Computed values

With DFT-PBEsol, we obtain for Hf₂MnNi₃ (space group R3̄m) (two-up, two-down spin sequence) an average nearest-neighbor distance of 2.560 angstrom.